{"formula": "the gas-phase dissociative electron attachment e⁻ + InH2(OSiMe3) → InH(OSiMe3) + H⁻", "xc": "CCSD(T)//ωB97X-D3(BJ)", "remark": "not checked against measurements", "thermodynamic energy threshold E_thr at 0 K [eV]": 2.22}
{"formula": "Hf adatom on freestanding monolayer 1T-SnS2", "xc": "r²SCAN+rVV10 with spin–orbit coupling", "remark": "depends on the cell's size; the same atoms are lower as another defect; such values missed their lab check", "(+/0) defect level above the top of the valence band [eV]": 1.43, "(+/0) defect level below the bottom of the conduction band [eV]": 0.53, "(+1/0) charge transition level relative to the vacuum level [eV]": -5.68, "(0/-) defect level above the top of the valence band [eV]": 2.23, "(0/-) defect level below the bottom of the conduction band [eV]": -0.27, "(0/-1) charge transition level relative to the vacuum level [eV]": -4.88}
{"formula": "gas-phase reaction AlMe2Cl(SMe2) → AlMe2Cl + Me2S", "xc": "r²SCAN-D4//PBE0-D3(BJ)", "remark": "this method missed its lab check", "BDE at 298 K [kJ/mol]": 91.9}
{"formula": "amorphous In-Ga-Zn-O (In:Ga:Zn = 4:2:3)", "case": "Zn atom (bonded to 4 O; 2.50 Å from the defect) at interstitial H (charge +1; as a hydroxyl; nearest metals Zn at 2.4 Å, In at 2.5 Å, Zn at 2.5 Å, In at 2.6 Å and In at 2.6 Å)", "xc": "LAK on r²SCAN geometries", "remark": "such values missed their lab check; a learned potential made the glass", "C_Q (e²qQ/h) of ⁶⁷Zn [MHz]": 16.9}
{"formula": "Al in place of Hf paired with a vacancy of O at the 180° domain wall on (100) in polar orthorhombic (Pca21) HfO2", "case": "with the tetragonal pattern reversed and the polar layers in register, charge +1, defect at (0, 0, 0) and (-0.25, -0.25, 0.25) of the non-polar parent's cell, 3-fold O site, one defect per 51 Å² of wall", "xc": "PBEsol on r²SCAN+rVV10 geometries", "remark": "not checked against measurements; the wall slides freely from some places; uncorrected for its images' field, which can attract the wall", "energy of attraction between the defect and the domain wall (negative if they repel) [eV]": 0.717}
{"formula": "YPdZn", "sg": "#189", "case": "r2SCAN-relaxed structure", "xc": "r²SCAN with spin–orbit coupling + Boltzmann transport with a constant relaxation time", "remark": "the same calculation in r2SCAN missed its lab check on Hall coefficients for a constant mean free path; a component's sign depends on the scattering that is assumed; so anisotropic that a polycrystal's value can lie far from the mean", "ordinary Hall coefficient R0 at 295 K in a weak field parallel to a (negative for electron-like carriers) [×10⁻¹⁰ m³/C]": -1.71, "low-field ordinary RH (295 K, H ∥ c) [×10⁻¹⁰ m³/C]": -6.86, "directionally averaged low-field Hall coefficient R0 at T = 295 K [×10⁻¹⁰ m³/C]": -3.43}
{"formula": "gaseous SiMe2(dmp)", "case": "name: (3-dimethylaminopropyl)dimethylsilicon", "xc": "ωB97M-V//ωB97X-D3(BJ)", "remark": "not checked against measurements", "ionization energy (adiabatic) [eV]": 3.50}
{"formula": "wurtzite Zn0.67Mg0.33O with Be on 8.33% of the cation sites", "case": "stress-free, one quasi-random Zn28Mg16Be4O48 cell, uniform polarization reversal through the layered hexagonal structure", "xc": "r2SCAN", "remark": "not checked against measurements", "polarization switching barrier [meV per formula unit]": 82.1, "energy difference between the reversed and initial states at fixed dopant positions [meV per formula unit]": -1.1, "spontaneous polarization Ps (half the switched charge along c) [μC/cm²]": 84.1}